zinc at the Σ13 (510)[001] symmetric tilt boundary of body-centered cubic Mo (Mo-site substitution, d = 3.0 Å from the GB plane, GB area per solute 0.76 nm²) was studied in DFT-r2SCAN (remark: this method missed its lab check), where its impurity segregation energy with respect to the substitutional position in bulk Mo (negative = attractive) equals -0.08 eV.